DFT results

With BLYP, we obtain for a neutral mercury antisite on the tin site (HgSn) in Mg6HgSn (space group P4/mmm) (32 atoms/cell) a DOS within ~0.4 eV of EF of 0.388 states/eV per atom.

With PBEsol, we obtain for YRe2GeC (space group Cmcm) a DOS within ~0.4 eV of EF of 0.532 states/eV per atom.

Calculations on Re2C (space group P63/mmc) with revTPSS yield a DOS within ~0.4 eV of EF of 0.263 states/eV per atom.

With PBE, we obtain for an antimony-for-tin substitution (SbSn) in SnGe6Si (space group P3m1) (1 in every 4 substituted) (remark: doubtful) a DOS within ~0.4 eV of EF of 0.134 states/eV per atom.

With GFN1-xTB (tight binding), we obtain for Ge6SiC (space group P3m1) a DOS within ~0.4 eV of EF of 0.146 states/eV per atom.

Calculations on a tantalum-for-tungsten substitution (TaW) in MoW2N3 (space group R32) (Ta doping level: 12.5%) with r2SCAN yield a DOS within ~0.4 eV of EF of 0.509 states/eV per atom.

With PBEsol, we obtain for a cadmium-for-calcium substitution (CdCa) in CaNiH3 (space group R-3m) (1 in every 7 substituted) a DOS within ~0.4 eV of EF of 0.163 states/eV per atom.

Calculations on WMoSi4 (space group Cmme) with PBEsol yield a DOS within ~0.4 eV of EF of 0.118 states/eV per atom.

With r2SCAN+rVV10, we obtain for a neutral Au vacancy in TlAuP2 (space group R3m) (28-atom cell) a DOS within ~0.4 eV of EF of 0.428 states/eV per atom.

With r2SCAN, we obtain for VMoN2 (space group P-3m1) a DOS within ~0.4 eV of EF of 0.440 states/eV per atom.

Calculations on a neutral copper self-interstitial (Cu_i) in CuSi2P3 (space group P3m1) (24 atoms/cell) with PBE yield a DOS within ~0.4 eV of EF of 0.356 states/eV per atom.

Calculations on a neutral gallium self-interstitial (Ga_i) in LaPd2Ga3 (space group P6/mmm) (36 atoms/cell) with r2SCAN yield a DOS within ~0.4 eV of EF of 0.350 states/eV per atom.

With PBE+rVV10L, we obtain for CuAlSe2 (space group Amm2) a DOS within ~0.4 eV of EF of 0.204 states/eV per atom.

With vdW-DF, we obtain for cubic perovskite SrNbO3 (space group Pm-3m) a DOS within ~0.4 eV of EF of 0.240 states/eV per atom.

Calculations on a neutral osmium vacancy (VOs) in CsRbOs4O12 (space group I-4m2) (36 atoms/cell) with r2SCAN yield a DOS within ~0.4 eV of EF of 0.397 states/eV per atom.

Calculations on a molybdenum-for-zirconium substitution (MoZr) in ZrTi2 (space group P-6m2) (1 in every 12 substituted) with PBEsol yield a DOS within ~0.4 eV of EF of 1.237 states/eV per atom.

With PBE, we obtain for a nitrogen-for-sulfur substitution (NS) (4-fold site) in covellite CuS (space group P63/mmc) (N doping level: 16.7%) a DOS within ~0.4 eV of EF of 0.360 states/eV per atom.

With r2SCAN, we obtain for IrPtPd2Si4 (space group Pm) a DOS within ~0.4 eV of EF of 0.216 states/eV per atom.

Calculations on the (11-20) surface of TiAs (space group P63/mmc) (3.6 Å thick film) with r2SCAN yield a DOS within ~0.4 eV of EF of 0.608 states/eV per atom.

With PBE, we obtain for PdNi2 (space group P-3m1) a DOS within ~0.4 eV of EF of 1.487 states/eV per atom, a spin polarization ratio near the Fermi energy of -66.65 % and a largest atomic spin magnetic moment of 0.770 Bohr magnetons.

Calculations on NiAs-type AlP (space group P63/mmc) (biaxially strained by -0.5% in the (0001) plane) with PBE+D4 (remark: doubtful) yield a DOS within ~0.4 eV of EF of 0.168 states/eV per atom.

With LDA, we obtain for a neutral N interstitial in SrCu2As2 (space group I4/mmm) (25-atom cell) a DOS within ~0.4 eV of EF of 0.338 states/eV per atom.

With LDA, we obtain for ThGeSe (space group I4/mmm) a DOS within ~0.4 eV of EF of 0.229 states/eV per atom.

Calculations on In (space group Im-3m) with r2SCAN (remark: doubtful) yield a DOS within ~0.4 eV of EF of 0.483 states/eV per atom.